Computed values

Crystal	System	Functional	Remark	Shortest distance from the molecule's O to the surface's Ta [Å]	Shortest distance from the molecule's C to the surface's Ta [Å]	Shortest distance from the molecule's Ru to the surface's N [Å]	Elongation of the molecule's most stretched Ru-O bond on adsorption [%]	Net Bader charge of the adsorbed molecule [e]
distorted bare cubic TaN(100) surface	tris(acetylacetonato)ruthenium adsorbed, 1.54 nm² cell	r2SCAN+rVV10	crowded by its periodic images; the adsorbed molecule has a nearly broken bond; the ideal slab's distortion is peculiar to this cell	1.90	2.30	2.13	148	-2.73